DFT results

* Ag7InP8N16 in P-4, (102) surface: DFT-r2SCAN (remark: may be polar) surface energy 1.13 J/m²
* (101̄4)-oriented BiSn₂Sr surface in R3̄m, No. 166: r2SCAN+rVV10 electron work function 3.93 eV
* Bi₃Cu₄Ni₄Sb in Fm3̄m, No. 225: r2SCAN+rVV10 atomic volume 16.4 Å3/atom
* BaCo₂P₂ in I4/mmm, No. 139, face: (0 0 1): DFT-r2SCAN weighted surface energy γ̄ (Wulff shape) 0.96 J/m², degree of flatness of the equilibrium particle shape 1.44, elongation of the Wulff polyhedron 1, formation energy of a 5-nanometer particle -0.719 eV atom⁻¹, area fraction of {001} facets in the Wulff shape 15 %
* CaLi₂N₄NaPSr in P2₁, No. 4: DFT-HSE06 computed smallest direct gap 3.54 eV, computed electronic band gap Eg with SOC included 3.51 eV, theoretical density 3.30 g/cm3, energy relative to competing phases 30 meV/atom
* BaSeTe in Cc, No. 9: r2SCAN+rVV10 theoretical density 5.17 g/cm3, energy relative to competing phases 100 meV/atom, E_coh per atom 3.97 eV atom⁻¹
* Zr₄O₆(OH)₄·H₂O in C2/c, No. 15: DD-r2SCANH with spin-orbit coupling computed Eg 6.81 eV
* Al₉Co₁₀Mn in P2₁/m, No. 11: DFT-r2SCAN (remark: the magnetic order is undecided) net magnetic moment μ 0.00 Bohr magnetons per atom
* Co₂CuIrTe₆ in P3̄1m, No. 162: DFT-r2SCAN net magnetic moment μ 0.00 Bohr magnetons per atom
* As₂Be₂CdGe₅Te₂ in P4̄m2, No. 115: DFT-HSE06 computed Eg 0.69 eV
* B₄Hf₂N₃Sc₃ in P6₃mc, No. 186: DFT-r2SCAN E_form -1.57 eV atom⁻¹
* K₃MoO₅ in C2/c, No. 15: r2SCAN+U shear elastic modulus 15 GPa, Young's modulus (Y) 38 GPa
* GaLiO₄V in Imma, No. 74: DFT-r2SCAN E_form -2.34 eV atom⁻¹
* Bi2RuSbO6(SeO4)2 in P-31c: r2SCAN+rVV10 max. atomic moment 1.52 μ_B, saturation magnetization 0.00 T, E(lowest non-FM order) − E(FM) -33 meV per magnetic atom
* Ge₃Ta₂ in I4/mmm, No. 139: DFT-r2SCAN E_form -0.03 eV atom⁻¹
* (001)-oriented Ca₁₃O₄₈Pb₂Tc₂Ti₁₅ surface in P1, No. 1: DFT-r2SCAN (remark: may be polar) surface energy 1.06 J/m²
* Cu₂O₂Sr in I4₁/amd, No. 141: DD-r2SCANH with spin-orbit coupling difference between the lowest direct and fundamental band gaps (E_dir − Eg) in DD-r2SCANH 0.00 eV
* Li3AlTe3 in Cmc21: r2SCAN+rVV10 net magnetic moment μ 0.00 Bohr magnetons per atom
* Mo₂₄N₁₃ in Pm, No. 6, neutral N monovacancy: DFT-r2SCAN net magnetic moment of the vacancy supercell relative to the pristine supercell 0.00 μ_B
* Al₃BBeMgO₈ in Pmn2₁, No. 31: DFT-r2SCAN E_form -3.12 eV atom⁻¹
* CuN₂O₆ in Cmc2₁, No. 36: r2SCAN+U max. atomic moment 0.70 μ_B, saturation magnetization 0.00 T, E(lowest non-FM order) − E(FM) -14 meV per magnetic atom
* AcTa2Ru3 in P4/mmm: DFT-r2SCAN E_form -0.27 eV atom⁻¹
* CsGd2AlTa2O10 in P21/c: r2SCAN+rVV10 theoretical density 7.70 g/cm3, energy relative to competing phases 14 meV/atom, E_coh per atom 7.01 eV atom⁻¹
* LiNiO₄V in Imma, No. 74: DFT-r2SCAN theoretical density 4.41 g/cm3, energy relative to competing phases -10 meV/atom, E_coh per atom 5.38 eV atom⁻¹ [observed: LiNiO4V (spinel, Fd-3m): density 4.328 g/cm³ (X-ray density)]
* ErNiSn in P6₃mc, No. 186: DFT-r2SCAN compression modulus 95 GPa
* O₂Pb in I4/m, No. 87: DFT-r2SCAN E_form -0.89 eV atom⁻¹ [observed: O2Pb (P42/mnm): formation enthalpy -66.1 kcal/mol (298 K)]
* chalcopyrite AgInSe₂, neutral Ag monovacancy: r2SCAN+rVV10 net magnetic moment of the vacancy supercell relative to the pristine supercell 0.00 μ_B
* LaCl3 in Cmcm: DFT-r2SCAN E_form -2.76 eV atom⁻¹ [observed: LaCl3 (P63/m): formation enthalpy -1071.1 kJ/mol, or -2.7753 eV/atom (298.15 K)]
* (120)-oriented wurtzite-derived BeCN₂ surface: DFT-r2SCAN surface energy 1.57 J/m²
* (212)-oriented As₈In₂Mg₃Sn₃ surface in P4̄2m, No. 111: r2SCAN+rVV10 (remark: perhaps lowered by a distortion) surface energy 0.76 J/m²
* BiNb₃O₉ in P2₁/m, No. 11: DFT-r2SCAN compression modulus 117 GPa
* C₅SnTa₆ in P3̄m1, No. 164: DFT-r2SCAN net magnetic moment μ 0.00 Bohr magnetons per atom